Computed values

RPBE//rev-vdW-DF2 gives the reaction Ru(chd)(CO)3* → Ru(CO)3* + chd* on Ru(10-15) precovered with 5.9 CO per nm² (1.69 nm² cell, chd: 1,3-cyclohexadiene) (remark: the barrier may be far too high, as the path may not begin at the reactant's lowest pose; the clean surface was searched harder than the layer; it binds differently on the clean surface; DFT didn't follow the whole path; the clean surface's value is doubtful) a ΔΔE_TS (covered − clean, each vs. gas phase) of 2.09 eV.
r2SCAN gives a nitrogen substitutional on oxygen (NO) in C-type Y2O3 (charge +2, C1 symmetry, local vibrational mode: the only one, mainly a stretch of O-N) (remark: its lab check passed, but had no case like this) a harmonic ¹⁴N → ¹⁵N isotope shift for the defect N atom of -18.6 1/cm and a change in harmonic vibrational frequency on ¹⁸O labelling of one ¹⁶O lying 1.39 Å from the N of the defect of -25.5 1/cm.
PBE0-D3(BJ)/SMD//B3LYP-D4 predicts that the Si–Ge oxidation reaction between HO2⁻ and the SiF3–Ge(GeH3)3 molecular cluster model of SiGe in aqueous solution (reactants plus 3 explicit H2O, etchant conc. 1 M, multistep oxidative route) (remark: this method missed its lab check; another path, with a much lower barrier, may be taken instead; ωB97M-V's barriers for Ge and SiGe are far above those from measured etch rates) has a ΔG‡ at 25 °C (maximum rise in G from the reactants or any prior minimum) of 28.4 kJ/mol and a log10(k_Eyring/s⁻¹) per bond at 25 °C with 1 mol/L etchant of 7.8.
ωB97X-D3(BJ) gives the initial complex of TaHF4 with BH3 on the gas-phase ligand-exchange pathway to TaH2F3 + BH2F (multiplicity: singlet) a Mayer bond order of the extra hydrogen–boron bond connecting the two reactant fragments of 0.65 and an overall charge on the first reactant's atoms by Hirshfeld (stockholder) partitioning of 0.10 e.
r2SCAN gives an O atom (bonded to 3 In and 1 Zn; 3.31 Å from the defect) at an O vacancy (charge +2; the missing O was bonded to 3 In; nearest metals In at 2.3 Å, In at 2.4 Å, In at 2.5 Å, Zn at 3.2 Å and In at 3.4 Å) in amorphous In-Ga-Zn oxide (In:Ga:Zn = 2:1:2) (remark: such values missed their lab check; a learned potential made the glass; includes a lasting rearrangement of the glass) a ¹⁷O quadrupolar coupling constant C_Q of 2.23 MHz and a quadrupolar asymmetry of 0.37.
rev-vdW-DF2 gives NH3 adsorbed on Rh(111) precovered with 1.3 hfac per nm² (1.57 nm² cell, hfac: hexafluoroacetylacetonate) a shortest adsorbate-to-substrate N–Rh bond distance of 2.12 Å and a d_max(N-H) within the adsorbate of 1.03 Å.
LAK on r2SCAN geometries gives an In atom (bonded to 5 O; 3.74 Å from the defect) at an O vacancy with one H 3.4 Å away (charge -1; as H on metal; the missing O was bonded to 3 In and 1 Ga; the metals nearest to the vacant site are In at 1.5 Å, In at 2.0 Å, Ga at 2.2 Å, In at 3.3 Å and Ga at 3.6 Å) in a-In-Ga-O (cation ratio In:Ga = 1:1) (remark: such values missed their lab check, which had only other elements; a learned potential made the glass; metals trap two of the electrons, and in HSE06 such forms are almost never as stable as charge +1) a ¹¹⁵In nuclear quadrupole coupling constant (C_Q) of 136 MHz.
PBE0-D3(BJ) on r2SCAN+rVV10 geometries gives one Ne atom in amorphous La2Si2O7 (remark: not checked against measurements; a learned potential made the glass; in some cells the energy may include a settling of the glass, or the top is approximate, as no saddle converged, or the gas only turns or shifts at the saddle, or counted from a lower form of the glass, or a structure isn't fully relaxed) a median percolation barrier for diffusion through 5 glass cells, each measured from its deepest site of 1.47 eV.
r2SCAN ΔSCF on HSE06 geometries predicts that a Si atom (bonded to 3 N at 1.77 to 1.86 Å; 0.0 Å from the defect's centre; 5.2 Å into the amorphous Si3N4 from the interface at the N face (000-1) of Al0.25Ga0.75N) at a Si dangling bond (backed by three N) (charge -1; 5.2 Å into the amorphous Si3N4 from the interface at the N face (000-1) of Al0.25Ga0.75N) in a stack of Si3N4 on polar-face Al0.25Ga0.75N (remark: atoms' shifts narrowly missed their lab check; one small model of the interface; the frozen core made Si's shifts 12% too large in test molecules) has a Si 2p core-electron binding energy shift (ΔCEBE), zeroed at the interior average of the amorphous Si3N4 film without the defect of -2.54 eV.
r2SCAN on HSE06 geometries predicts that the tantalum-scandium pair (TaZr–ScZr) in baddeleyite (ZrO2) (+1 charge state, S = 1/2, symmetry close to C1) has a net spin magnetization summed over all O sites of 1.05 electrons, a net spin magnetization summed over all Sc sites of -0.01 electrons, a net spin magnetization summed over all Ta sites of 0.00 electrons and a net spin magnetization summed over all Zr sites of -0.04 electrons.
RPBE//rev-vdW-DF2 gives W(CH3)6 adsorbed on Si-terminated tetragonal WSi2(112) precovered with 14.5 Si per nm² (1.24 nm² cell) (remark: the same calculation in rev-vdW-DF2 missed its lab check on clean surfaces; an adsorbed state may be short-lived; the search may have missed a lower arrangement of the layer; it binds differently on the clean surface) a shift in adsorption energy vs. the clean surface (positive if weaker) of 0.51 eV.
PBEsol predicts that Hf0.5Zr0.5O2 + 6.25 at.% Lu (cation basis), orthorhombic Pbca, antipolar, with 1.56% of O sites empty to balance the dopant charge (in-plane lattice fixed to the polar phase's (001) plane at 0% biaxial strain, most stable orientation of this phase, one Hf15Zr15Lu2O63 special quasirandom structure) (remark: not checked against measurements) has a shortest pseudocubic lattice parameter of 5.045 Å, an intermediate pseudocubic lattice constant of 5.070 Å and a longest pseudocubic lattice parameter of 5.248 Å.
r2SCAN+rVV10 gives an anatase cell of 12 TiO2 units with 4 Mg and 8 Sb occupying Ti positions (lowest-energy ordering found, mechanically free, monoclinic Cm, ideal anatase axes chosen so that a ≤ b) (remark: not checked against measurements) a length of lattice vector a of 3.920 Å, a lattice parameter b of 3.921 Å, a cell length c of 9.769 Å, a volume per formula unit of 37.54 Å^3 and a maximum deviation from 90° of the angles between lattice vectors of 0.3 °.
DD-PBE0 predicts that substitutional Zr replacing Hf at the monoclinic HfO2 (011) twin boundary (q = 0, 1 solute atom per 1.13 nm²) (remark: not checked against measurements; the cut leaves faces that lie above the crystal's plain ones) has a change in Griffith work of interfacial separation per solute atom (Rice-Wang, negative if embrittling), solute at the energetically preferred site on either fracture surface of -0.11 eV.
DD-PBE0 on HSE06 geometries gives the hydrogen-zirconium pair (H_i–Zr_Al) in α-Al2O3 (space group R-3c, #167) (charge -1, spin 1/2, about C1 symmetry, nucleus: Zr with 1 H at 1.77 Å and 6 O at 2.07 to 2.22 Å, part of the defect and with the most spin) a Voronoi spin population of the atom of 0.659 electrons.
r2SCAN molecular dynamics gives the recoil ejection of S from the surface of (100)-oriented molybdenum with 1.3 × 10¹⁴ sulfur atoms/cm² added to its bare surface (individual trajectory of sulfur recoiling perpendicularly outward from the very top of the slab, initial kinetic energy 7.391 eV, 5 S–Mo bonds to the surface, 0 K, 0.79 nm² cell) a strongest attractive force pulling the sulfur atom back towards the surface of 3.86 eV/Å, an outward normal displacement of S at peak force of 0.98 Å, a θ_exit (from the surface normal, as the S comes clear) of 1 °, a lateral translational energy of S upon detachment from the surface of 0.00 eV, an Ek(slab) when the S gets clear of the surface of 0.16 eV and a maximum substrate atom displacement at the moment of S escape of 0.19 Å.
HSE06 on r2SCAN geometries predicts that an O atom (bonded to 2 In and 2 Zn; 3.83 Å from the defect) at interstitial H (charge +1; as a hydroxyl; nearest metals Zn at 2.3 Å, Zn at 2.4 Å, In at 2.6 Å, In at 2.8 Å and In at 2.9 Å) in amorphous In-Zn oxide (In:Zn = 1:3) (remark: such values missed their lab check; a learned potential made the glass) has a ¹⁷O quadrupolar coupling constant C_Q of -1.53 MHz.
PBEsol gives the band of the rock of CH3 bonded to Ga (the 2nd highest in wavenumber of 3 such; 2 modes per cell) at the reacting site after the step Ga(CH3)3(g) → Ga(CH3)2* + CH3* (at two bonded surface atoms (bare Si and bare Si)) on otherwise H-terminated Si(110) (simulation cell of 1.3 nm²) (remark: not checked against measurements; the product may have lower forms; rough, from few k-points) a sum of the two in-plane components of the infrared intensity per cell of 52 km/mol.
r2SCAN on HSE06 geometries predicts that Li on Zn's site next to Zn on Ga's site in InGaZnO4 (space group P2/m) (Ga and Zn ordered in rows, charge +1, spin 3/2, about C1 symmetry, nucleus: Zn with 5 O at 1.94 to 2.20 Å, part of the defect, 5.18 Å from the atom with the most spin) (remark: the isotropic part lacks core polarization) has a ⁶⁷Zn isotropic hyperfine interaction A_iso of -10.0 MHz and an axial hyperfine parameter b(⁶⁷Zn) (where A∥ = a + 2b) of 0.96 MHz.
r2SCAN+rVV10 gives the reaction Ti-O + HF → Ti-F + H-O of one molecule with one Ti-O bond in amorphous SrTiO3 (at one 1.78 Å bond picked as typical, with the attacked Ti bonded to 4 O, and the leaving O to 1 Ti and 3 Sr at angles of 99°, 108° and 133° to the bond) (remark: this method missed its lab check on reaction energies; a learned potential made the glass; other bonds change too; the search is unsure in glasses with a metal; the molecule splits at another bond first; the attacked bond doesn't fully break) a ΔrE relative to the infinitely separated molecule and glass, negative if exoergic of -1.44 eV.
transition-state theory with Eckart tunneling on ωB97M-V//ωB97X-D3(BJ) predicts that the metathesis reaction InH2(CH3) + SiH4 → InH3 + SiH3CH3 in the gas phase (remark: not checked against measurements) has a log10 P_rxn (per collision, T = 100 °C, high-pressure limit) of -22.4, a log10 P_rxn (per collision, T = 200 °C, high-pressure limit) of -18.5, a log10 P_rxn (per collision, T = 300 °C, high-pressure limit) of -16.0 and a log10 P_rxn (per collision, T = 400 °C, high-pressure limit) of -14.2.
r2SCAN on r2SCAN+rVV10 geometries predicts that an O atom (bonded to Ru) of intact adsorbed RuO4 on clean Al(111) (adsorption density 0.91 nm⁻²) (remark: at best metastable, as a reacted form is lower; a charge-transfer final state, so the main line may lie higher) has a Bader atomic charge q(O) in the core-hole final state, hole charge counted of -0.51 e and a core-hole-induced increase in the adsorbate's Bader electron count (overestimates CT) of 0.89.
HSE06 on r2SCAN geometries predicts that interstitial Li at the perfect screw dislocation in GaP (space group F-43m, #216) (Burgers vector 1/2⟨110⟩, line along ⟨110⟩, core structure: glide set, reconstructed with a double period, one defect per 15.4 Å of line) (remark: the same calculation in r2SCAN missed its lab check in Si) has a binding energy to the dislocation (positive = attractive) for a mid-gap Fermi level, charge state -1 at the core and +1 in the bulk of 0.59 eV and an Eb to the dislocation (q = +1, Eb > 0 attractive) of 0.52 eV.
rev-vdW-DF2 predicts that SiH3Cl* scission to SiH3* + Cl* on Si-terminated IrSi (011) (axis convention b < a < c) precovered by 19.1 Ir nm⁻² (A = 1.57 nm²) (remark: this method missed its lab check on clean surfaces' barriers; the path may rise further; only an estimate, as no saddle converged; a reactant or product has no intact minimum; further bonds break past the saddle) has a transition-state energy referenced to the vapor-phase reactant of -0.47 eV.
r2SCAN+rVV10 gives a ferroelectric Pca2_1 Hf0.5Zr0.5O2(001) film sandwiched between Ta-terminated TaN(111) electrodes under short-circuit conditions (8 cation planes thick, ordered alloy, rock-salt TaN strained to fit the film, abrupt single-domain model, polarization counted from cubic fluorite, with 1/2 O added and 1/2 H added for each outermost cation at its top interface, polarized toward the top interface) (remark: not checked against measurements; an electrode reconstructed) a film-center-to-bulk ratio of out-of-plane polarization of 104 %.
PBEsol predicts that the band of the rock of CH3 bonded to Si (mixed with the antisymmetric Si-C stretch of CH3 bonded to Si; the 3rd highest in wavenumber of 3 such; 2 modes per cell) at the reacting site after the step O-H* + SiMe3(NMe2) → O-SiMe3* + HNMe2 on Ge(100)-(2×1), with one OH and one H on each dimer, and every OH on the same side of the row (1.3 nm² cell) (remark: not checked against measurements; the product may have lower forms; rough, from few k-points) has a sum of the two in-plane components of the infrared intensity per cell of 12 km/mol.
r2SCAN+rVV10 predicts that TiO2:Zn,Ta (rutile, 2 Zn_Ti + 4 Ta_Ti in 12 f.u.) (lowest arrangement found, stress-free, space group Cmmm, the ideal rutile cell's axes a ≤ b) (remark: this method missed its lab check; undoped rutile TiO2 comes out much too soft) has a soft-mode frequency ωs in the a direction of 64 1/cm, a soft-mode frequency (E ∥ b) of 64 1/cm, a soft phonon frequency for polarization along c of 115 1/cm, a soft-mode fraction of the ionic dielectric tensor component ε_ion,aa of 0.31, a soft-mode fraction of the ionic dielectric constant along b of 0.31 and a fractional soft-mode contribution to ε_ion along c of 0.41.
transition-state theory on rev-vdW-DF2//r2SCAN+rVV10 gives the etch step (*O)3SiF + CHF3(g) → (*O)2SiF2 + *OCHF2 (CHF3 breaking the Si-O back bond) on amorphous SiO2 with 4.1 F per nm² (at the Si that starts bonded to F at 1.56, O at 1.61, O at 1.62 and O at 1.64 Å, whose 1.64 Å bond breaks, 1.45 nm² cell) (remark: r2SCAN+rVV10 missed its lab check on barriers; a lower path may exist; one patch of a glass that a learned potential made; one site of one small amorphous model; the surface is metastable, as it has a lower form) a log10 of the elementary-step rate per free surface site in s⁻¹ from the gas at p = 1 Torr and T = 25 °C of -38.7, a log10 of the elementary-step rate per free surface site in s⁻¹ from the gas at p = 1 Torr and T = 250 °C of -21.2, a log10 of the elementary-step rate per free surface site in s⁻¹ from the gas at p = 1 Torr and T = 600 °C of -11.7, a log₁₀[k(25 °C)/s⁻¹] for reaction from the adsorbed complex of -33.2, a log₁₀[k(250 °C)/s⁻¹] for reaction from the adsorbed complex of -13.8 and a log₁₀[k(600 °C)/s⁻¹] for reaction from the adsorbed complex of -3.4.
r2SCAN+rVV10 + harmonic transition-state theory on rescaled r2SCAN geometries and vibrations gives interstitial carbon diffusion in TaN (space group P-62m, #189) (C on the N site with that N atom displaced, slowest direction, in the (001) plane) (remark: not checked against measurements; the lowest interstitial has a host atom off its site, which may take a high barrier to reach; in the undisturbed crystal it would dissolve less, bind to vacancies much more strongly and perhaps move faster; one saddle of the network is mostly a move of host atoms, with an assumed prefactor; a lower path may have been missed; most of the impurity would be trapped at vacancies, so a measured diffusivity would be lower; reaching this path from the most stable site may cost more) a log₁₀ D (D in m²/s) at 100 °C of -74.4, a log₁₀ D (D in m²/s) at 400 °C of -44.0, a log₁₀ D (D in m²/s) at 800 °C of -30.0, an activation energy for diffusion from the Arrhenius slope at 400 °C of 5.04 eV and a log10 of the diffusion pre-exponential factor D0 (m²/s) at 400 °C of -6.3.
r2SCAN+rVV10 predicts that one Si atom on isolated single-layer graphene with a 6-atom vacancy of one ring (activated complex for permeation) (remark: the top is no saddle, but the path's highest minimum) has a distance to the membrane center plane of 0.35 Å, a q_Bader(Si) of 1.41 e, a magnetic moment on Si within the projector augmented-wave sphere of 0.04 Bohr magnetons, a closest Si···C contact distance between guest and sheet of 1.90 Å, a maximum atomic displacement in the sheet of 0.15 Å and an energy cost of deforming the sheet of 0.41 eV.
optB88-vdW on rev-vdW-DF2 geometries gives an ordered monolayer of the phosphonic acid C18H39O3P (R-PO(OH)2 → RPO3H* + H*, R = octadecyl, H* on a surface anion) on unmodified GaN (10-10) surface (molecules packed at 4.06 per nm², 2 to a cell) (remark: this kind of calculation missed its lab check; such changes were mostly too negative; protons moved, so the layer isn't quite the equation's product) a ΔWF upon coating (vacuum-level offset, band bending not included) of 0.28 eV.
r2SCAN predicts that an O atom (bonded to 4 In; 3.48 Å from the defect) at interstitial H (charge +1; as a hydroxyl; nearest metals Zn at 2.4 Å, Zn at 2.6 Å, In at 2.7 Å, In at 2.9 Å and In at 2.9 Å) in a-In-Zn-O (cation ratio In:Zn = 2:1) (remark: not checked against measurements; a learned potential made the glass; without the cell's charged background, about 0.2 eV higher per unit of positive charge; with the core hole its sign may differ) has an initial-state ΔBE(O 1s) vs. the O mean in the defect-free film of 0.29 eV and an O 1s binding energy shift in the initial-state approximation, relative to the same atom without the defect of 0.06 eV.